- amorphous Si3N4 slab bearing 4.3 NH2 and 4.3 NH per square nanometer of surface, band of the rock of CH3 bonded to N (the 4th highest in wavenumber of 4 such; 5 modes per cell) at the reacting site after the step N-H* + Hf(NMe2)4 → N-Hf(NMe2)3* + HNMe2, 1.2 nm² cell: rev-vdW-DF2 (remark: not checked against measurements; one small patch, and a learned potential made the glass; the product may have lower forms) I_IR per cell (E ⊥ surface) 5.2 km/mol
- glassy Ga2O3, O atom (bonded to 3 Ga; 3.12 Å from the defect) at interstitial H (charge +1; as a hydroxyl; nearest metals Ga at 2.5 Å, Ga at 2.5 Å, Ga at 2.7 Å, Ga at 2.9 Å and Ga at 3.1 Å): LAK on r2SCAN geometries (remark: such values missed their lab check; a learned potential made the glass) ¹⁷O QCC (C_Q) 5.53 MHz